First-principles data

crystal, space group, system, theory, result
ScPb2SbO6, Imm2, (100) plane strained biaxially by -2.4%, GGA-PBE, longest distance from Sb to its first shell of neighbours 2.024 Å; strain normal to the (100) plane 1.563 %
TaReS4, P-6m2, -, PBE+D3(BJ), volume 18 Å³ per atom